First-principles data

Within r2SCAN+SOC, InAu2Sb2 (I4/mmm) is found to have a mean density of states in a window of roughly ±0.2 eV centred on E_F of 0.323 states/eV per atom. Within revPBE, AuInSn3 (Cc, monoclinic) (+1% biaxial strain in the (100) plane, other dimensions held) is found to have a mean density of states in a window of roughly ±0.2 eV centred on E_F of 0.439 states/eV per atom and a mean biaxial stress (tension positive) of 0.964 GPa.